When PbZnTe2 (I4/mcm) (at 4 GPa) is calculated with DFT (PBEsol), the average volume per atom is 25.2 Å3/atom.